crystal  symmetry  theory  result
MnTiO3  Pnma  DFT-HSE06  theoretical least direct gap 2.87 eV
SrCo2GeN  Cmcm  DFT-r2SCAN  volume 14.7 Å³ per atom